Computed values

[hybrid DFT (HSE06)] Hf_In near the a-Al2O3/a-In3GaZn2O8 interface, distance from interface 1 into the amorphous In3GaZn2O8: 2.4 Å (remark: one site in one model; shallow levels aren't counted): stable charge state q for any EF in the a-In3GaZn2O8 gap = 1 e
[DFT (r2SCAN)] near-interfacial V_O in an amorphous HfO2/In3GaZn2O8 bilayer, both layers amorphous, layer: amorphous HfO2, distance from interface 2: 0.1 Å, bonded atoms: 2 Hf + 1 Zn (remark: one site in one model; shallow levels aren't counted; a nearby site is lower; a lower state of another sort isn't counted; a lower structure may be missing): stable charge state q for any EF in the a-In3GaZn2O8 gap = 2 e